We ran r2SCAN+rVV10 on the etch step (*O)3Si(OH) + HCl(g) → (*O)3SiCl + H2O(g) (HCl replacing OH) on a-SiO2 with a free-OH surface coverage of 1.4 groups/nm² (scission of the 1.62 Å bond at the Si with starting Si-O bonds of 1.62, 1.64, 1.64 and 1.66 Å, in-plane cell area 1.45 nm²) (remark: not checked against measurements; one patch of a glass that a learned potential made; one site of one small amorphous model; the surface is metastable, as it has a lower form) and found that its adsorption energy before reaction (negative if bound) is -0.50 eV.
We ran r2SCAN+rVV10 on the reaction Si3H8(g) → Si2H5* + SiH3* (dissociative adsorption; Si2H5 goes to the Ge rest atom and SiH3 to the Ge adatom) at an adatom and the nearest rest atom (bare Ge and bare Ge) on adatom-reconstructed clean Ge(111)-2×2 (A = 1.66 nm² per surface cell) (remark: not checked against measurements) and found that its adsorption energy before reaction (negative if bound) is -0.46 eV and its reaction energy (from the separated reactants to the product) is -1.43 eV.
When the reaction N-SiH2(NEt2)* + NH2 → N-SiH2(NH2)* + NEt2 (ligand's substitution by a radical; following N-H* + SiH2(NEt2)2 → N-SiH2(NEt2)* + HNEt2; the grafted Si is bonded to one NH of the surface) on β-Si3N4(0001) with 6.0 NH2 and 6.0 NH per nm² (1.50 nm² cell) is calculated with RPBE//r2SCAN+rVV10 (remark: not checked against measurements; the surface has already gained unpaired spins), the adsorption energy before reaction (negative if bound) is 0.00 eV.
We ran r2SCAN+rVV10 on the reaction P(SiH3)3(g) → P(SiH3)2* + SiH3* (dissociative adsorption) at the two atoms of one dimer (bare Si and bare Si) on otherwise Cl-covered Si(001)-2×1 (2.36 nm² cell) (remark: not checked against measurements) and found that its adsorption energy before reaction (negative if bound) is -1.36 eV and its reaction energy (from the separated reactants to the product) is -2.25 eV.
We ran HSE06-D3(BJ)//r2SCAN+rVV10 with a ωB97M-V cluster correction on the etch step (*Ge)2GeCl2 + HCl(g) → (*Ge)GeCl3 + *GeH (HCl breaking the Ge-Ge back bond; once the site has reacted with 1 HCl) on Cl-terminated Si0.5Ge0.5(100)-(2×1) with one Cl per dimer atom (1.22 nm² surface cell, reaction at Ge breaking its 2.46 Å bond, initial-state bond distances 2.17 Å (Cl), 2.18 Å (Cl), 2.45 Å (Ge) and 2.46 Å (Ge)) (remark: not checked against measurements; includes the strain of a crowded layer; one random arrangement of the alloy) and found that its adsorption energy before reaction (negative if bound) is -0.18 eV and its reaction energy (from the separated reactants to the product) is -0.16 eV.
We ran ωB97M-V//r2SCAN+rVV10 on the reaction O-H* + Ta(NMe2)5 → O-Ta(NMe2)4* + HNMe2 (first ligand exchange) on hydroxylated monoclinic HfO2(-111) with 2.3 terminal OH, 2.3 bridging OH and 2.3 H2O per nm² (A = 1.31 nm² per surface cell) (remark: not checked against measurements) and found that its adsorption energy before reaction (negative if bound) is -1.02 eV, its reaction energy (from the separated reactants to the separated products) is -0.64 eV, its reaction energy (from the separated reactants to the separated products, at the best site found) is -1.66 eV, its reaction energy (from the separated reactants to the adsorbed products, before desorption) is -1.47 eV and its desorption energy of the gaseous product is 0.83 eV.
We ran r2SCAN+rVV10 on the reaction WF6 → WF5* + F* (dissociative adsorption) on bare InAs(110) (1.57 nm² cell) (remark: not checked against measurements) and found that its adsorption energy before reaction (negative if bound) is -0.66 eV and its reaction energy (from the separated reactants to the product) is -0.18 eV.
When the etch step *NH + HF(g) → F (on 1 Ga) + *NH-H (HF splitting its H-F bond) on OH- and H-covered (10-10) face of GaN (one OH on each topmost gallium, one H on each topmost nitrogen) (simulation cell of 0.99 nm²) is calculated with rev-vdW-DF2//r2SCAN+rVV10 (remark: not checked against measurements), the adsorption energy before reaction (negative if bound) is -0.79 eV and the reaction energy (from the separated reactants to the product) is 0.80 eV.